| Formula | Symmetry | Functional | Remark | E_mix (ref. Ni₂GeSi and Ir₂GeSi, both Pmm2) [meV atom⁻¹] |
|---|---|---|---|---|
| Ni3IrGe2Si2 | I4mm | RPBE | doubtful: it includes the strain energy of another functional's geometry | -32.22 |